compound	symmetry	system	theory	remark	result
hydroxylated (101) surface of α-cristobalite SiO$_{2}$, 4.9 OH nm⁻², all single silanols	-	reaction O-WCl3(OH)* + H2O → O-WCl2(OH)2* + HCl (co-reactant's ligand exchange; following O-H* + WCl5 → O-WCl4* + HCl and then O-WCl4* + H2O → O-WCl3(OH)* + HCl; the grafted W is bonded to one O and one OH of the surface), 1.63 nm² cell	transition-state theory on rev-vdW-DF2//r2SCAN+rVV10	r2SCAN+rVV10 missed its lab check on barriers; a higher saddle may lie on the way; a lower path may exist; the products lie above the transition state	common logarithm of the barrier-crossing frequency per free site, in s⁻¹, from the gas at 1 Torr and 300 °C 3.1; common logarithm of the barrier-crossing frequency per free site, in s⁻¹, from the gas at 1 Torr and 400 °C 3.0; log10(k/s⁻¹) from the adsorbed state at 100 °C 0.1; log10(k/s⁻¹) from the adsorbed state at 200 °C 2.7; log10(k/s⁻¹) from the adsorbed state at 300 °C 4.3; log10(k/s⁻¹) from the adsorbed state at 400 °C 5.5
GaN	P6$_{3}$mc	recoiling N atom, wurtzite structure, bonded to 4 Ga, 192-atom cell at 0 K, kicked along [-0.37 1 -0.63 0.32], 20° from pointing at a bonded neighbour, on a line that passes 0.7 Å from the Ga atom 1.8 Å ahead	r2SCAN molecular dynamics	not checked against measurements	total formation energy of the relaxed defects left by a recoil of 29.7 eV 7.48 eV
bare Au(111) surface	-	reaction W(CO)6 → W(CO)5* + CO* (dissociative adsorption), 1.16 nm² cell	r2SCAN+rVV10	this method missed its lab check on barriers; a barrierless path may exist	surface reaction barrier from the adsorbed reactant, E$_{act}$ 0.64 eV; ΔE$_{TS}$ with reactants at infinite separation as reference 0.13 eV; energy barrier of the reverse step 0.97 eV; maximum uphill energy along the reaction pathway, from any state to any later one 0.64 eV
gaseous RuMeCl2	-	name: dichloro(methyl)ruthenium	G0W0@ωB97X-D3(BJ)//ωB97X-D3(BJ)	not checked against measurements	BE of occupied level 19 (levels counted from the highest, degeneracies grouped) 22.8 eV; BE of occupied level 20 (levels counted from the highest, degeneracies grouped) 24.4 eV; BE of occupied level 21 (levels counted from the highest, degeneracies grouped) 24.9 eV
WO$_{2}$Cl$_{2}$(g) + HN(CH$_{3}$)$_{2}$(g) → WO$_{2}$(N(CH$_{3}$)$_{2}$)Cl(g) + HCl(g)	-	-	ωB97X-D3(BJ)	-	internuclear separation of the reacting W–Cl bond in the first reactant 2.25 Å; MBO of the reacting W–Cl bond in reactant 1 1.09; Hirshfeld stockholder charge of the first reactant's tungsten atom 0.78 e; R_H–N (reacting bond in reactant 2) 1.01 Å; H–N Mayer bond order in the second reactant (reacting bond) 0.98
MgZnSe$_{2}$	P-4m2	substitutional Pd impurity at the Mg site, an ordered alloy	HSE06 hybrid DFT	-	highest thermodynamically stable charge state 1 e; lowest thermodynamically stable charge state -1 e
C on Si's site with added F near the interface of SiO2 on the polar faces of 4H-SiC	-	0.8 Å into the 4H-SiC from interface 1, the Si face, (0001), of 4H-SiC against SiO2	HSE06 hybrid DFT	one site in one model	net spin polarization N↑ − N↓ in charge state -1 0.00 Bohr magnetons
third transition state in the aqueous cleavage of the Si-O bond of Si(OH)F2-OH by H3PO4 with H3O⁺	-	3 further explicit waters, etchant at 1 mol/L, its parts already together, associative path; at this point: Si-O breaks	B3LYP-D4/C-PCM	-	interatomic distance r(Si-O) for the bond to the departing group 2.332 Å; abs(ν$_{imag}$) 146 cm^-1
adsorbate-free Si(001)-(2×1)	-	reaction Al (adatom) + Si (top layer) → Al (top layer) + Si (adatom) (an adatom's exchange into the top layer), 2.36 nm² cell	HSE06-D3(BJ)//r2SCAN+rVV10	not checked against measurements; its electronic state is in doubt	net energy change on reaction, ΔE 0.45 eV
CH$_{3}$ on Si-terminated tetragonal WSi$_{2}$(112) with 4.8 CH nm⁻² preadsorbed	-	1.24 nm² cell	optB88-vdW//rev-vdW-DF2	the same calculation in rev-vdW-DF2 missed its lab check on clean surfaces; the surface itself rearranges	E$_{ads}$ (negative if bound) -2.96 eV; change in adsorption energy relative to the clean surface (positive = weaker binding) -0.09 eV
HfZrO$_{4}$	Pc	substitutional Al impurity at the Hf site, polar orthorhombic phase, Hf and Zr in alternate (001) planes, charge -1, C1 symmetry	PBEsol at r2SCAN's lattice	-	Al–O separation averaged over 3 neighbours of the defect's aluminum atom (96-site supercell, single-k-point sampling) 1.937 Å
a shorted capacitor of tetragonal (P4mm) PbZr0.5Ti0.5O3 (001) between V(001) electrodes	-	16 cation planes thick, ending in (Zr,Ti)O2 below and PbO above, ordered alloy, bcc V strained to fit the film, single domain, polarized away from the top interface, at the interface that the polarization points toward	r2SCAN+rVV10	not checked against measurements; the electrode is strained by up to 5.3%; an interface reacted	O(film)–V(electrode) contacts per unit interface area 12.6 per nm²; minimum distance between O in the film and V in the electrode 2.04 Å; average contact length d$_{avg}$ from oxygen in the film to vanadium in the electrode 2.05 Å; Ti(film)–V(electrode) contacts per unit interface area 15.7 per nm²; minimum distance between Ti in the film and V in the electrode 2.72 Å; average contact length d$_{avg}$ from titanium in the film to vanadium in the electrode 2.85 Å
I-covered CoSi$_{2}$(111), Si-Co-Si trilayer terminated (8.2 I per nm², starting from the bare surface)	-	removal of one surface atom as SiI4(g), 1.10 nm² cell	RPBE//r2SCAN+rVV10	not checked against measurements; an upper bound	removal energy at the easiest site found, with any ligands taken from the surface -0.33 eV
additional O atom in a-Ru$_{50}$Ti$_{50}$	-	in one cell, at the most stable site, with nearby atoms Ti 1.94, Ti 1.95, Ti 1.97, Ti 1.98 Å away, without zero-point energy	PBEsol on rescaled r2SCAN geometries	not checked against measurements; a learned potential made the glass	dissolution energy per atom from gaseous triplet O$_{2}$ at the most stable site -4.42 eV
pristine Cu(110)	-	ordered monolayer of the amine C18H39N (R-NH2 → RNH2*, R = octadecyl), 4.46 molecules per nm², 2 per cell	rev-vdW-DF2	not checked against measurements	substrate work function before coating 4.72 eV
4H-SiC	-	H–P complex (H$_{i}$–P$_{C}$), on the quasi-cubic site of C, net spin 0 μB at charge +2 and 1 μB at charge +1, in a metastable form at charge +1	HSE06 hybrid DFT	one charge is never the lowest (negative U); it has rearranged away from the named sites; the pair isn't bound at some charges; one vibration describes it poorly; from an extrapolated curve; such barriers missed their lab check, and real ones can be far lower	classical barrier for electron capture at charge state +2 (configuration-coordinate diagram) 0.00 eV; Marcus activation energy for electron capture by the defect in charge state +2 0.00 eV
non-crystalline In–Ga–Zn oxide with [In]:[Ga]:[Zn] = 1:2:1	-	O atom (bonded to 2 In and 1 Ga; 3.65 Å from the defect) at an O vacancy (charge 0; the missing O was bonded to 1 In and 2 Ga; nearest metals Ga at 1.6 Å, In at 1.9 Å, Ga at 2.4 Å, Zn at 2.8 Å and In at 3.6 Å)	LAK on r2SCAN geometries	such values missed their lab check; a learned potential made the glass	¹⁷O quadrupole coupling constant (C_Q) 5.15 MHz
3C-SiC (F-43m) containing 1.5×10²¹ cm⁻³ of substitutional Ti_Si (3.12% of the Si sublattice)	-	periodic array of neutral dopants, at the undoped r2SCAN lattice, no spin-orbit coupling	HSE06 on r2SCAN geometries	not checked against measurements	mean energy of the lowest Ti d level in the conduction band above the valence band edge 3.91 eV; low-energy edge of the lowest titanium d level in the conduction band above the valence-band edge 3.91 eV; upper edge of the lowest Ti d-derived band in the conduction band, above the VBM 3.91 eV; occupation of the lowest conduction-band Ti d level 0.0 %; titanium share of the lowest Ti d band in the conduction band 80 %
amorphous gallium zinc oxide with an atomic Ga:Zn ratio of 5:1	-	O atom (bonded to 3 Ga; 3.56 Å from the defect) at interstitial H (charge +1; as a hydroxyl; nearest metals Ga at 2.5 Å, Ga at 2.5 Å, Ga at 2.8 Å, Zn at 3.1 Å and Zn at 3.3 Å)	r2SCAN meta-GGA	not checked against measurements; a learned potential made the glass; without the cell's charged background, about 0.2 eV higher per unit of positive charge; with the core hole its sign may differ	ΔE$_{B}$(O 1s, initial state) with respect to the pristine-film O average 0.28 eV; O 1s binding energy shift in the initial-state approximation, relative to the same atom without the defect 0.16 eV
Si–O bond cleavage in Si(OSiH$_{3}$)(OH)F-OSiH$_{3}$ (SiO$_{2}$ cluster model) by HF$_{2}$⁻ and NH$_{4}$⁺ in aqueous solution	-	3 further explicit waters, etchant at 1 mol/L, its parts already together, associative path	ωB97M-V/C-PCM//B3LYP-D4	this method missed its lab check; in ωB97M-V/SMD it lies below a neighboring minimum, so is no barrier from that side; the vibrations don't confirm a saddle	relative Gibbs energy of TS2 (hydrogen transfer, 25 °C, separated reactants as zero) 29.8 kJ mol⁻¹
hydrogen-passivated Si(100)-2×1 surface with one H bonded to each dimer Si atom	-	reaction Si-H* + Al(NMe2)3 → Si-Al(NMe2)2* + HNMe2 (ligand exchange on a hydrogen-ended surface), 1.18 nm² cell	r2SCAN+rVV10	-	saddle-point distance R(H···N) of the bond formed in the reaction 1.28 Å; saddle-point distance R(Al···Si) of the bond formed in the reaction 3.51 Å; TS bond length of the scissile Si-H bond 1.89 Å; TS bond length of the scissile Al-N bond 1.86 Å; lower limit of the transition-state imaginary vibrational frequency 877 cm^-1
dissociation of adsorbed MoO$_{2}$Cl$_{2}$ into adsorbed MoOCl$_{2}$ and O on the H-covered, Si-terminated Mo$_{3}$Si(110) surface (14.8 H nm⁻²)	-	1.35 nm² cell	harmonic transition-state theory on RPBE//rev-vdW-DF2	the layer rearranges into a higher form than its reference, and a lower one may exist; an adsorbed state may be short-lived; a lower path, on which other bonds change too, may exist; may be too fast, as any rise to the separated fragments isn't counted	lg(k$_{fwd}$/s⁻¹) at 200 °C 4.1; lg(k$_{fwd}$/s⁻¹) at 300 °C 5.7; lg(k$_{fwd}$/s⁻¹) at 400 °C 6.8
reaction Ir(hfac)(CO)2* → Ir(CO)2* + hfac* on Ir(111) precovered with 5.6 NH per nm²	-	1.61 nm² cell, hfac: hexafluoroacetylacetonate	r2SCAN+rVV10//rev-vdW-DF2	the same calculation in rev-vdW-DF2 missed its lab check on clean surfaces' barriers; the layer has a lower arrangement that the search missed; the barrier may be too high, as the path starts above the reactants' lowest state; counts from the reactant's rearranged layer; the top may be too high, as its layer is in a higher form than the reactant's; the search may have missed a lower arrangement of the layer	E$_{a}$,app (from the gas-phase reactant) -1.85 eV
TaN	P-62m	vacancy-assisted W migration, on Ta's site, paired with a vacancy of Ta	PBEsol on r2SCAN geometries	not checked against measurements; may not be converged with the cell's size	vacancy–solute binding energy, positive for attraction 0.42 eV